Calculated properties

| Formula | Symmetry | Theory | Remark | Result |
|---|---|---|---|---|
| MnRhSb6(001) surface | C2/m | r2SCAN | - | electron work function 4.51 eV |
| Li5Ga6 | Cmmm | r²SCAN, from the optical spectrum | - | plasma frequency ωp of the free electrons 5.80 eV |
| ScNiSi | Pnma | r²SCAN+DMFT at 600 K with a fixed double counting | with mostly assumed scattering | DMFT power factor in the paramagnetic state at 600 K 0.0 μW/(cm K²); κel (DMFT, PM phase, T = 600 K) 25.7 W/m-K |
| Sr3As4 | Fdd2 | fully quasi-harmonic phonons in HSE06 (with r²SCAN's k-mesh correction) | - | HSE06 fully quasi-harmonic mean linear CTE at 300 K 17.5 10⁻⁶/K |